DFT results

hexagonal HfCuGa intermetallic (P6₃/mmc) (crystal structure from r2SCAN) was studied in LAK (remark: the lattice has imaginary phonons at 295 K in one or more functionals), where its Fermi velocity averaged over the Fermi surface equals 5.53 ×10⁵ m/s.
Within DFT (PBEsol), orthorhombic Ba₃Hg₁₀In intermetallic (Immm) (r2SCAN-relaxed structure, a < b < c) is found to have a Fermi velocity averaged over the Fermi surface of 5.11 ×10⁵ m/s.
NiAs-type RhBi (P6₃/mmc) (crystal structure from r2SCAN) was studied in r2SCAN meta-GGA (remark: the lattice has imaginary phonons at 295 K in one or more functionals), where its Fermi velocity averaged over the Fermi surface equals 7.90 ×10⁵ m/s.
Within LAK, monoclinic platinum phosphide (Pt₅P₂) (C2/c) (r2SCAN-relaxed structure, b < c < a) is found to have a Fermi velocity averaged over the Fermi surface of 4.82 ×10⁵ m/s.
Within r2SCAN+SOC, orthorhombic YCoAl₂ intermetallic (Cmcm) (structure optimized with r2SCAN, axes chosen so that b > c > a) is found to have a Fermi velocity averaged over the Fermi surface of 3.64 ×10⁵ m/s.
Within DFT (PBEsol), Chevrel-phase LaMo₆S₈ (crystal structure from r2SCAN) is found to have a Fermi velocity averaged over the Fermi surface of 1.68 ×10⁵ m/s.
Heusler ScCu2In (Fm-3m) (r2SCAN structure) was studied in LAK, where its Fermi velocity averaged over the Fermi surface equals 6.76 ×10⁵ m/s.
rhombohedral NaLi₅Sn₄ intermetallic (R3m) (crystal structure from r2SCAN) was studied in LAK, where its Fermi velocity averaged over the Fermi surface equals 5.71 ×10⁵ m/s.
hexagonal As1 Nb3 Te3 (P6₃/m) (crystal structure from r2SCAN) was studied in HSE06 hybrid DFT, where its Fermi velocity averaged over the Fermi surface equals 3.39 ×10⁵ m/s.
D024 TiPd₃ (P6₃/mmc) (crystal structure from r2SCAN) was studied in r2SCAN+SOC, where its Fermi velocity averaged over the Fermi surface equals 4.19 ×10⁵ m/s.
Within HSE06 hybrid DFT, NiSb2 (Pnnm) (r2SCAN structure, axes c < a < b) is found to have a Fermi velocity averaged over the Fermi surface of 8.38 ×10⁵ m/s.
Within HSE06 hybrid DFT, hexagonal B1 Ge3 Ta5 (P6₃/mcm) (crystal structure from r2SCAN) is found to have a Fermi velocity averaged over the Fermi surface of 5.23 ×10⁵ m/s.